Simulation summary

amorphous SiO2 with 4.1 OH per nm², F atom (in C2F3O2; bonded to C; one of 3 alike) of the adsorbed product of the step OH* + CF3COOH → O2CCF3* + H2O, coverage 0.69 per nm² | r2SCAN ΔSCF on r2SCAN+rVV10 geometries (remark: its lab check passed, but had no case like this; one small patch, and a learned potential made the glass; the surface is metastable, as it has a lower form; the product may have lower forms) | F 1s core-level binding energy (CLBE, from the surface's pre-adsorption vacuum level, aligned to one measured peak) 694.03 eV
clean Ru(0001) surface, pentakis(dimethylamido)tantalum adsorbed on a full inhibitor layer of aniline (bound by aniline → C6H6N* + ½ H2; 1.9 per nm²), less one molecule per cell,, A = 1.57 nm², P = 10 Pa | transition-state theory on rev-vdW-DF2//r2SCAN+rVV10 (remark: not checked against measurements; with estimated vibrations) | log10 of the equilibrium fractional coverage of the molecular (non-dissociated) precursor state at 250 °C, ignoring its reactions -6.3
Mo(HCl)(NH)Cl3* → Mo(NH)Cl3* + HCl* on the Mo/N-terminated β-Mo2N(001) surface | optB88-vdW//rev-vdW-DF2 (remark: this method puts whole depositions too far uphill; the program warned about an electronic state) | ΔEr (each adsorbed species calculated separately) -0.04 eV
Al3Sc in Pm-3m, Rh migration by the vacancy mechanism, on Al's site, paired with a vacancy of Al, rich limits set by the pure elements or spontaneous vacancies, ignoring other compounds | r²SCAN (remark: this method missed its lab check; diffusion in real samples may be far faster) | activation energy for diffusion including vacancy formation in the aluminum-rich limit 3.27 eV | activation energy for diffusion including vacancy formation in the scandium-rich limit 2.61 eV
a-In–Ga–Zn–O with cation ratio In:Ga:Zn = 5:1:3, O atom (bonded to 3 In; to 3 In and 1 Zn without the defect; 3.09 Å from the defect) at interstitial H (charge -1; as H on metal; nearest metals Zn at 1.7 Å, In at 1.9 Å, In at 2.9 Å, Zn at 3.1 Å and In at 3.5 Å) | r²SCAN (remark: such values missed their lab check; a learned potential made the glass; usually not the lowest form at this charge; includes a lasting rearrangement of the glass) | nuclear quadrupole coupling constant C_Q of ¹⁷O 3.89 MHz | electric field gradient asymmetry parameter 0.83
MoCl5 on the (110) surface of molybdenum | detailed balance with unit sticking on rev-vdW-DF2 (remark: this method missed its lab check on binding energies; some starts fell apart, so it may be short-lived) | log10(kd/s⁻¹) for desorption at 200 °C -48.5 | log10(kd/s⁻¹) for desorption at 300 °C -36.9 | log10(kd/s⁻¹) for desorption at 400 °C -28.8
hydrogenated amorphous silicon nitride (a-SiN:H, 20 at.% H, Si44N62H26 supercell), reaction Si-N + H2O → Si-OH + H-N of one molecule with one Si-N bond, bond selected as typical, Si–N distance 1.71 Å, first shell of 4 N for the attacked Si and 3 Si for the leaving N, Si–N–Si angles involving the bond 111°, 131° | r2SCAN+rVV10 (remark: the glass is a bond-switching model) | ΔZPE of the pre-reaction complex (vs. free molecule + bare glass) 0.12 eV
hydroxylated ZrO2(-111) in the monoclinic phase, with 4.5 bridging OH/nm², MoCl5 adsorbed on a full inhibitor layer of acetylacetone (enol) (bound by Hacac + OH* → C5H7O2* + H2O; 3.0 per nm²), less one molecule per cell,, A = 1.33 nm², P = 10 Pa | transition-state theory on rev-vdW-DF2//r2SCAN+rVV10 (remark: not checked against measurements; the reference layer relaxed to a lower form; with estimated vibrations) | log10 of the equilibrium fractional coverage of the molecular (non-dissociated) precursor state at 400 °C, ignoring its reactions -8.6
single adsorbed C atom on Si-terminated PtSi(011), cell axes ordered b < a < c | rev-vdW-DF2 | net Bader charge of the adsorbate -1.64 e | ΔΦ (after minus before adsorption) at one adsorbate per 1.58 nm² -0.04 eV | harmonic ν_max of the adsorbate 787 cm-1
polar orthorhombic (Pca21) ZrO2 with In on 3.12% of the cation sites and Nb on 3.12% of the cation sites, stress-free, one quasi-random Zr30InNbO64 cell, uniform polarization reversal with the polar and spacer layers swapping roles | r²SCAN (remark: not checked against measurements; another path to the same state is lower) | ΔEsw (switching barrier) 67.4 meV per formula unit
interstitial O2 molecule in a-InZnO with In:Zn = 1:2, for EF at the CB minimum and a reservoir of O2 gas, at the edge of a void where it settles at charge 0 as triplet O2 with a 2.62 Å O–In bond, the remaining O having zero metal coordination | HSE06 (remark: a learned potential made the glass; not checked against measurements, and a related check on crystals missed; without dispersion; one site in one model) | defect formation energy, q = 0 0.84 eV | defect formation energy, q = -1 0.19 eV | defect formation energy, q = -2 -0.19 eV
SiC (polytype 4H, P63mc) with 7.6×10²⁰ cm⁻³ of Ga impurities at 1.56% occupancy of the C sublattice, charge-neutral periodic doping, hexagonal site bonded to 4 silicon atoms, cell fixed to the undoped r2SCAN lattice, dopant site symmetry 3m, no spin-orbit interaction | r²SCAN (remark: not checked against measurements; another form is close in energy, and other methods may prefer it) | band velocity relative to the undoped band's (corrected for the array's band folding, valence band, at the level that one hole per dopant would reach) 0.93 | spectral weight remaining in the unfolded VB where the Fermi level would lie for one hole per dopant 78 % | share of the band on Ga (valence band, at the level that one hole per dopant would reach) 0.7 % | share of the band on the replaced atom before doping (valence band, at the level that one hole per dopant would reach) 1.2 %
YTe3 in Cmcm, r2SCAN-optimized geometry with lattice parameters a < c < b | LAK (remark: without dispersion, so weakly bound layers or chains may lie too far apart) | ⟨vF⟩ 15.7 ×10⁵ m/s
gaseous WBr | r2SCAN-D4//PBE0-D3(BJ) | energy of the broken-symmetry quartet relative to the sextet 72.0 kJ/mol
β-Si3N4, missing Si atom (v_{Si}), charge -3, spin 1/2, about Cs symmetry, nucleus: Si with 4 N at 1.66 to 1.76 Å, 3.7 Å from the atom with the most spin, mean of 2 alike | DD-PBE0 on HSE06 geometries | spin density integrated over the atom's Voronoi cell 0.008 electrons
Mg at the Σ5 (310)[001] symmetric tilt grain boundary in fcc Cu, substituting for Cu, 4.95 solute atoms per nm² | r2SCAN + Landauer transport (remark: this method missed its lab check on pure metals' clean boundaries; may not be converged) | impurity-induced excess boundary resistance (resistance × area) 0 fΩ m² | AR 0.153 fΩ m² | mean electron reflection probability 14.9 % | ballistic Landauer conductance per unit area 0.9745 ×10¹⁵ S/m²
aqueous cleavage of the Ti-N bond of Ti(OH)3-NHTi(OH)3 (a cluster model of the oxidised surface of a nitride of Ti) by oxalic acid, 1 M etchant, 3 more waters treated explicitly, bond from the metal to the incoming group forms first | ωB97M-V/SMD//B3LYP-D4 (remark: this method missed its lab check; includes the metal's uptake of water; the metal may hold too few waters; forms with a further bridge, which can be much lower, were left out) | relative electronic energy of the pre-reactive complex (separated reactants set to zero) -62.5 kJ/mol | relative electronic energy of TS1 (Ti–O formation and H transfer, separated reactants set to zero) -67.6 kJ/mol | electronic energy ΔE of intermediate 1 (bond unbroken, new ligand other than H₂O on the metal centre) with respect to the free reactants -105.7 kJ/mol | Eel(TS2, Ti–O forming) − Eel(separated reactants) -89.2 kJ/mol | ΔE_elec (separated reactants → Int2, bond intact, new metal-bound group other than H2O) -168.9 kJ/mol | electronic energy of the product complex relative to the isolated reactants -205.5 kJ/mol
gas-phase electron-impact dissociative ionization e + GaCl2(NC4H8) → GaCl(NC4H8)⁺ + Cl + 2e, ligand: pyrrolidino | B2GP-PLYP-D3(BJ)//ωB97X-D3(BJ) (remark: not checked against measurements) | reaction threshold energy from thermochemistry at 0 K 11.31 eV
HF-covered Si(100), 6.8 molecules/nm² adsorbed on the clean p(2×2) buckled-dimer reconstruction, removal of one surface atom as SiF4(g), A = 1.18 nm² per surface cell | RPBE//r2SCAN+rVV10 (remark: not checked against measurements; a rebuilt layer, which a real surface needn't reach; an upper bound) | E_removal (easiest site found, any ligands from the surface) 2.13 eV
gas-phase dissociation Htriaz → (CH3)2CHNHNNC(CH3)2 + H, parent molecule: 1,3-diisopropyltriazene | PBE0-D3(BJ)//ωB97X-D3(BJ) (remark: not checked against measurements) | bond dissociation energy (BDE) at 0 K 3.07 eV
the gas-phase oxidative addition Rh(acac) + CH3OH → RhH(CH3O)(acac), acac: acetylacetonate | r2SCAN-D4//ωB97X-D3(BJ) (remark: the same calculation in ωB97M-V missed its lab check on activation energies; a ground state's spin is unsure) | enthalpy barrier at 298 K with respect to the free reactants on the singlet potential energy surface -73.6 kJ/mol
amorphous InGaO_x (In/Ga = 1/1), Ga atom (with a share of the trapped electrons; neighbours O at 1.84, 1.91 and 1.92 Å; nearest metal In at 2.62 Å; 1.52 Å from the defect) at an O vacancy (charge 0; the missing O was bonded to 2 In and 1 Ga; nearest metals Ga at 1.5 Å, In at 1.7 Å, In at 2.7 Å, Ga at 3.1 Å and Ga at 3.2 Å) | r²SCAN (remark: not checked against measurements; a learned potential made the glass; with the core hole its sign may differ) | initial-state chemical shift of the Ga 1s binding energy from its mean in the defect-free film 0.24 eV | Ga 1s BE shift (initial state only, same atom, defective minus pristine) 0.21 eV
reduced-density amorphous InGaZnO4 (ρ = 4.75 g cm⁻³), In atom (bonded to 5 O; 3.65 Å from the defect) at an O vacancy (charge 0; the missing O was bonded to 1 In, 1 Ga and 1 Zn; nearest metals In at 1.6 Å, Ga at 1.7 Å, Zn at 1.8 Å, In at 3.7 Å and Zn at 4.0 Å) | LAK on r2SCAN geometries (remark: such values missed their lab check, which had only other elements; a learned potential made the glass) | ¹¹⁵In quadrupolar coupling constant C_Q -151 MHz
removal of one chlorine atom from an isolated GeCl3(OH) molecule to leave GeCl2(OH) | B2GP-PLYP-D3(BJ)//ωB97X-D3(BJ) (remark: not checked against measurements) | bond dissociation energy (BDE) at 0 K 3.85 eV